Simulation summary

| Crystal | System | Method | Remark | ΔΔE_ads vs. clean surface (positive = weaker binding) [eV] |
|---|---|---|---|---|
| atomic I adsorbed on Ru(0001) precovered with 1.3 dmpd per nm² | 1.59 nm² cell, dmpd: 2,4-dimethylpentadienyl | optB88-vdW//rev-vdW-DF2 | the same calculation in rev-vdW-DF2 missed its lab check on clean surfaces; the clean surface's cell may differ in width | 0.01 |
| SiH3Cl adsorbed on Ni-terminated δ-Ni2Si(100) (axes b < a < c) precovered with 2.9 CH2CHCH2 per nm² | 1.05 nm² cell | RPBE//rev-vdW-DF2 | the same calculation in rev-vdW-DF2 missed its lab check on clean surfaces; the layer rearranges into a higher form than its reference, and a lower one may exist; it may split as it lands | 0.93 |
| MoO2Br2 adsorbed on Mo(321) with an Br precoverage of 6.3 nm⁻² | supercell area of 1.11 nm² | r2SCAN+rVV10//rev-vdW-DF2 | the same calculation in rev-vdW-DF2 missed its lab check on clean surfaces; the layer rearranges into a higher form than its reference, and a lower one may exist; an adsorbed state may be short-lived; it may split as it lands | 3.01 |
| O(ads) on Ir(211) predosed with O to 5.5 atoms per nm² | supercell area of 1.82 nm² | r2SCAN+rVV10//rev-vdW-DF2 | the same calculation in rev-vdW-DF2 missed its lab check on clean surfaces; the search may have missed a lower arrangement of the layer; the clean surface's cell may differ in width | 1.10 |